Simulation summary

compound; symmetry; system; method; remark; result; measured
Pt; Fm-3m; Pd substituting for Pt, 1 in 27; GGA-PBE; doubtful; density of states within about 0.4 eV of the Fermi level 1.544 states/eV per atom; -
hafnium titanium nitride HfTiN; Cmmm, no. 65; neutral V_N center (next to 4 Hf and 2 Ti), 24-atom cell, from the pure elements; GGA-PBE; -; defect formation energy 4.12 eV; -
MgCd4ZnSe6; Cm; neutral Se vacancy (site 5 of 6), 36-atom cell; r²SCAN; -; "mean outward shift of the defect site's first shell of neighbours -0.330 Å; largest shift of a host atom 0.663 Å"; -
aluminum nitride AlN; F-43m, no. 216; (110) face, 14.0 Å film; WC; -; electron affinity 3.01 eV; AlN (wurtzite, P63mc): electron affinity = 1.9 eV (298 K)
MgCdSi2As4; I-4, no. 82; Sn_As center, 1 in 20; optB88-vdW; doubtful: it includes the strain energy of another functional's geometry; substitution energy 1.48 eV; -
orthorhombic SrSnO3(100) surface; Pnma, no. 62; 5.8 Å film; MACE-MPA-0+D3(BJ) (machine-learned potential); -; surface energy 1.29 J/m2; -
ordered Sn0.25Ge0.75; R3m, no. 160; neutral H_i center, 28-atom cell; WC; -; density of states within about 0.4 eV of the Fermi level 0.141 states/eV per atom; -
Ge5Si; Imm2; -; PBE0@PBE; -; calculated band gap 1.48 eV; -
hafnium oxide HfO2; P42/nmc, no. 137; (100) face, 8.8 Å film; GGA-PBE; doubtful: it includes the strain energy of another functional's geometry; surface energy 1.50 J/m2; -
niobium vanadium oxide NbVO5; Cm, no. 8; (010) face, 5.5 Å film; GGA-PBE; -; ionization energy 6.28 eV; -
Sb4SeS3Te2; Pm; -; PET-OMat-S+D3(BJ) (machine-learned potential); -; volume 26.8 Å³/atom; -
YScSi2O7; C2; Ga substituting for Si, 1 in 6; PBE0; -; "calculated widest gap near the Fermi level 5.336 eV; calculated gap between filled and empty levels 1.675 eV; net spin moment of the cell 1 μB; largest spin moment on one atom 0.624 μB"; -
tungsten vanadium sulfide WVS4; C2/m, no. 12; two-dimensional (2D) nanosheet, 2 layers; PBE+rVV10L; -; work function 5.90 eV; -
V2CP MAX phase; -; -; GGA-PBEsol; -; density of states within about 0.2 eV of the Fermi level 0.435 states/eV per atom; -
GaAl6SiAs8; P1, no. 1; close pair; r²SCAN+rVV10; -; "calculated widest gap near the Fermi level 1.545 eV; calculated gap between filled and empty levels 0.000 eV"; -
cubic CdSe; F-43m, no. 216; In_Cd center, 1 in 16; HSE06; -; "calculated gap between filled and empty levels 0.000 eV; largest spin moment on one atom 0.065 μB"; -